Simulation summary

## MgBe2As2 (P-3m1, No. 164)
r2SCAN+rVV10 results
hydrogenic donor binding energy: 15.1 meV
effective donor Bohr radius a_D: 27.2 angstrom
static dielectric constant for point-charge screening: 17.4

## Ag2Ga2TeS3 (C2, No. 5)
r²SCAN results
hydrogenic donor binding energy: 21.9 meV
effective donor Bohr radius a_D: 32.6 angstrom
static dielectric constant for point-charge screening: 10.1

## InSiSe3 (R-3)
r2SCAN+rVV10 results
hydrogenic donor binding energy: 16.6 meV
effective donor Bohr radius a_D: 36.2 angstrom
static dielectric constant for point-charge screening: 12.2

## RbY(SeO4)2 (I-4, No. 82)
r²SCAN results
hydrogenic donor binding energy: 60.9 meV
effective donor Bohr radius a_D: 8.3 angstrom
static dielectric constant for point-charge screening: 15.4

## Nd2Be2GeO7 (P-421m)
r²SCAN results
hydrogenic donor binding energy: 81.3 meV
effective donor Bohr radius a_D: 8.1 angstrom
static dielectric constant for point-charge screening: 11.1

## Ca4Al2Si2O11 (C2)
r²SCAN results
hydrogenic donor binding energy: 48.5 meV
effective donor Bohr radius a_D: 9.7 angstrom
static dielectric constant for point-charge screening: 15.4

## BaMg2Sb2 (P-3m1, No. 164)
r2SCAN+rVV10 results
hydrogenic donor binding energy: 38.1 meV
effective donor Bohr radius a_D: 12.6 angstrom
static dielectric constant for point-charge screening: 14.3

## RaGe7N10 (Pc)
r²SCAN results
hydrogenic donor binding energy: 23.5 meV
effective donor Bohr radius a_D: 21.8 angstrom
static dielectric constant for point-charge screening: 14.3

## cubic gallium arsenide
r²SCAN results
hydrogenic donor binding energy: 3.9 meV
effective donor Bohr radius a_D: 136.0 angstrom
static dielectric constant for point-charge screening: 13.6

## Sc2In4O9 (P-3c1, No. 165)
r²SCAN results
hydrogenic donor binding energy: 27.1 meV
effective donor Bohr radius a_D: 18.7 angstrom
static dielectric constant for point-charge screening: 14.1

## ordered MgSe0.5S0.5 (P-4m2, No. 115)
r2SCAN+rVV10 results
hydrogenic donor binding energy: 103.7 meV
effective donor Bohr radius a_D: 10.9 angstrom
static dielectric constant for point-charge screening: 6.4

## AgMgGaTe3 (Cc, No. 9)
r2SCAN+rVV10 results
hydrogenic donor binding energy: 20.2 meV
effective donor Bohr radius a_D: 35.9 angstrom
static dielectric constant for point-charge screening: 9.9

## Zn2TeS (I-42d)
r²SCAN results
hydrogenic donor binding energy: 21.3 meV
effective donor Bohr radius a_D: 33.9 angstrom
static dielectric constant for point-charge screening: 10.0

## zinc-blende beryllium telluride
r2SCAN+rVV10 results
hydrogenic donor binding energy: 91.3 meV
effective donor Bohr radius a_D: 9.4 angstrom
static dielectric constant for point-charge screening: 8.2

## ordered ZnTe0.2Se0.8 (I-4, No. 82)
r²SCAN results
hydrogenic donor binding energy: 18.0 meV
effective donor Bohr radius a_D: 40.7 angstrom
static dielectric constant for point-charge screening: 9.8

## MgZrN2 (I41/amd, No. 141)
r²SCAN results
hydrogenic donor binding energy: 2.2 meV
effective donor Bohr radius a_D: 63.4 angstrom
static dielectric constant for point-charge screening: 50.7